DFT results

Compound, Symmetry, Functional, Remark, Result
Zn5Se4S, R3m, r²SCAN, signs depend on the cell's orientation, d15 coefficient 0.3 pC/N; d22 coefficient 0.1 pC/N; d31 coefficient 0.1 pC/N; d33 coefficient -0.4 pC/N
Mn₅SiB₂, I4/mcm, r²SCAN, -, phonon free energy at 50 K 62 meV atom⁻¹; phonon free energy at 100 K 61 meV atom⁻¹; phonon free energy at 200 K 54 meV atom⁻¹; phonon free energy at 298 K 38 meV atom⁻¹; phonon free energy at 600 K -46 meV atom⁻¹; phonon free energy at 1000 K -214 meV atom⁻¹
Sr₃Ga₂P₄, C2/c, r²SCAN, -, average vibrational frequency of the strontium atoms 109 cm-1; average vibrational frequency of the gallium atoms 162 cm-1; average vibrational frequency of the phosphorus atoms 246 cm-1
Ba₂BN₂F, Pnma, r²SCAN, -, high-frequency dielectric constant 3.63; ε_ionic 9.25; n 1.91; Δn 0.127; R (below Eg) 0.097; electronic contribution to the polarizability 13.1 Å³ per formula unit